BaCaN4 in C2 was studied in DFT-r2SCAN, where its shortest distance from Ca to its first shell of neighbours equals 2.332 Å and its longest distance from Ca to its first shell of neighbours equals 2.869 Å.